1. Ta₃CN₂ (space group Ama2): DFT (PBE) electronic DOS in a window of about ±0.4 eV centered on the Fermi energy 0.225 states/eV per atom
2. alpha-Pb₃SO₆, two-dimensional (2D) nanosheet, 1L nanosheet: optB88-vdW (remark: doubtful: it includes the strain energy of another functional's geometry) E_f -1.33 eV atom⁻¹
3. Si3Ge7 (space group R3m), neutral Si interstitial, 40-atom cell, Si-rich: DFT (PBEsol) (remark: doubtful) E_form 3.07 eV
4. PtHg₄ (space group Im-3m), neutral vacancy on the Hg sublattice, supercell of 25 atoms, under mercury-rich conditions: DFT (PBE) E_form 0.95 eV
5. AgPd3 (space group Pm-3m): DFT (PBE) cell volume per atom 15.8 Å³ per atom
6. BiSbSeTe₂ (space group R3m), two-dimensional (2D) nanosheet, 1L nanosheet: PBEsol+D3(BJ) conduction band minimum below the vacuum level 4.28 eV
7. beta-InSe, Pb substituting for In, 6.25% Pb doping: PBE+D3 (remark: doubtful: the moment doesn't fit the electron count, so bands are partly filled on this k-mesh) net magnetic moment of the simulation cell (spin only) 0.673 Bohr magnetons, maximum local spin moment 0.069 Bohr magnetons
8. HgLiTe (space group Pnma), (100) face, 7.8-Å-thick slab: DFT (PBE) VBM depth below vacuum 4.31 eV
9. ordered Ga₀.₅Al₀.₅N (space group Cm), neutral vacancy on the Al sublattice (site 3 of 3), 24 atoms/cell: DFT (PBEsol) (remark: doubtful: the moment doesn't fit the electron count, so bands are partly filled on this k-mesh) net magnetic moment of the simulation cell (spin only) 1.181 Bohr magnetons, maximum local spin moment 0.413 Bohr magnetons
10. 3R-WS₂, two-dimensional (2D) nanosheet, 5-layer stack: PBE+D3(BJ) average nearest-neighbor distance 2.408 Å, geometric thickness (center to center of the outermost atoms) 27.39 Å, average interlayer spacing 6.058 Å
11. ordered Sb₂Se₁.₅Te₁.₅ (space group Pm): PBE+D3(BJ) length of lattice vector a 11.65 Å, cell parameter along the b axis 4.104 Å, lattice parameter c 12.21 Å, mass per unit volume 6.298 g/cc, average nearest-neighbor distance 2.786 Å, angle between the a and c axes of the conventional cell 90.39 °
12. SbGaSe₂Te (space group C2/m), two-dimensional (2D) nanosheet, 1L nanosheet: DFT (LDA) electronic DOS in a window of about ±0.2 eV centered on the Fermi energy 0.320 states/eV per atom
13. NaCl-type CsCl, (001) face, 14.2-Å-thick slab: hybrid DFT (HSE06) calculated energy gap 5.76 eV [observed: bulk CsCl (Pm-3m): band gap = 8.2 eV]
14. BiTeI (space group P6₃mc), Se substituting for I, 1 out of 8: r2SCAN+D3(BJ) length of lattice vector a 4.333 Å, lattice parameter c 13.98 Å, average distance from the dopant site to its 3 nearest neighbors 2.913 Å, change in average atomic volume -1.949 %
15. Ag5CuSn2 (space group Pm), Au substituting for Ag (site 1 of 5), 1 in 20: DFT (PBE) electronic DOS in a window of about ±0.4 eV centered on the Fermi energy 0.264 states/eV per atom
16. ordered Hg₀.₅Zn₀.₅Se₀.₅Te₀.₅ (space group P3m1), (11-20) face, 8.6-Å-thick slab: DFT (PBE) VBM depth below vacuum 5.38 eV
17. In₂NP (space group P3m1), (11-20) face, 3.9-Å-thick slab: LAK conduction band minimum below the vacuum level 3.71 eV
18. RuAl₂ (space group I4/mmm), (110) face, 4.5-Å-thick slab: DFT (r2SCAN) average nearest-neighbor distance 2.560 Å, slab thickness between the outermost nuclei 2.253 Å, minimum interatomic distance 2.560 Å
19. 9R Li, (11-20) face, 7.7-Å-thick slab: DFT (PBEsol) surface energy per unit area 0.49 J m⁻²
20. Cd3ZnTe3Se (space group Amm2): GLLB-SC calculated energy gap 1.27 eV
21. W₂MoCrN₄ (space group P-3m1), neutral vacancy on the W sublattice, 32 atoms/cell: WC (remark: doubtful: differences from other cells or methods may come from unequal k-meshes, smearings or other settings) electronic DOS in a window of about ±0.4 eV centered on the Fermi energy 0.502 states/eV per atom, net magnetic moment of the simulation cell (spin only) 0.004 Bohr magnetons, maximum local spin moment 0.001 Bohr magnetons
22. CoC₂N₂S₂ (space group C2/m): DFT (LDA) magnetic moment per atom 0.14 μB per atom
23. MoW₂N₃ (space group R32), neutral B at an interstitial site, 24 atoms/cell: revTPSS electronic DOS in a window of about ±0.4 eV centered on the Fermi energy 0.434 states/eV per atom
24. MoFe₂B₄, thin film exposing the (001) face, roughly 12 Å in thickness, outermost Fe sites occupied by Os: DFT (PBEsol) average nearest-neighbor distance 1.968 Å, geometric thickness (center to center of the outermost atoms) 11.14 Å, nearest-neighbor distance between a substituted site and the rest of the film 2.168 Å
25. InGa₅P₃As₃ (space group P31m), (10-10) face, 12.0-Å-thick slab: DFT (r2SCAN) VBM depth below vacuum 5.41 eV
26. SnCSi₆ (space group Pm): DFT (LDA) B0 103 GPa
27. WMo2Si6 (space group C222): PET-OMat-S+D3(BJ) (machine-learned potential) min. optical phonon freq. at Γ (imag. as negative) 163.3 cm-1
28. MgZnSiO4 (space group C2/m): DFT (r2SCAN) E_f -2.61 eV atom⁻¹
29. HfNbS₄ (space group P-3m1), vanadium substituting for Nb, 1 out of 4: HSE03 maximum local spin moment 1.669 Bohr magnetons
30. TaSiC₂ (space group P6₃mc), (11-20) face, 6.4-Å-thick slab: RPBE (remark: doubtful: it includes the strain energy of another functional's geometry) surface energy per unit area 1.71 J m⁻²
31. ordered AlSb₀.₇₅As₀.₂₅ (space group P-43m): PET-OMat-S+D3(BJ) (machine-learned potential) B0 58 GPa
32. In3GaP4 (space group Pmm2), Pb substituting for In (site 2 of 2), under +1.5% of biaxial strain in the (001) plane, 1 in 12: DFT (PBEsol) length of lattice vector a 4.134 Å, cell parameter along the b axis 8.286 Å, lattice parameter c 5.728 Å, average distance from the dopant site to its 4 nearest neighbors 2.695 Å, change in average atomic volume 0.901 %